First-principles data

Calculations on ordered CuAl₀.₅Ga₀.₅S₂ in I4̄, #82 with PBEsol+U yield a computed E_gap of 1.67 eV.
With DFT-HSE06, we obtain for Zn5S3SeTe in R3m (+3% biaxial strain in the (10-10) plane) a computed E_gap of 0.74 eV.
Calculations on ordered Cs₀.₅Rb₀.₅H₂N in Pm, #6 with DD-r²SCANH yield a computed E_gap of 5.23 eV.
With DFT-HSE06, we obtain for Ag3Si in Pmm2 a computed E_gap of 0.00 eV.
With HSEsol+SOC, we obtain for TaTi₃CN in Imm2, #44 a computed E_gap of 0.00 eV.
As measured, unstrained InGaZnO4 (phase not stated) has a band gap of 3.4 eV. Calculations on InGaZnO₄ in R3m, #160 (-1.5% uniaxial strain parallel to [112̄0]) with DFT-PBEsol yield a computed E_gap of 1.14 eV.
When SbSeBr (Pnma) is measured, the band gap is 1.92 eV (single crystal, photoconductivity spectrum). With DD-r²SCANH, we obtain for SbSeBr in R3m, #160 a computed E_gap of 1.40 eV.
With DFT-HSE06, we obtain for ordered CuGaTe₀.₅S₁.₅ in C2, #5 a computed E_gap of 1.81 eV.
Calculations on Sr₃CoO₆ in C2/m, #12 (fixed Ba₃CoO₆ cell) with optB86b-vdW yield a computed E_gap of 0.00 eV.
Calculations on AgCuF6 in P312 (+1.2% shear strain between [11-20] and [1-100]) with DFT-HSE06 yield a computed E_gap of 2.25 eV.
Calculations on ordered Ta₀.₅Nb₀.₅As₀.₅P₀.₅ in Imm2, #44 with optPBE-vdW yield a computed E_gap of 0.00 eV.
Calculations on Hf2TiS3Se3 in R3 with DFT-HSE06 yield a computed E_gap of 0.96 eV.
Calculations on PdNi₅ in P6̄m2, #187 with OFR2 yield a computed E_gap of 0.00 eV.
Calculations on ordered ZnS₀.₂₅Se₀.₅Te₀.₂₅ in I4̄2m, #121 with DFT-HSE06 yield a computed E_gap of 2.41 eV.
With DFT-HSE06, we obtain for TaAl₂ in P6/mmm, #191 a computed E_gap of 0.00 eV.
Calculations on PbHgSn₂Se₄ in C2/m, #12 with DFT-HSE06 yield a computed E_gap of 0.00 eV.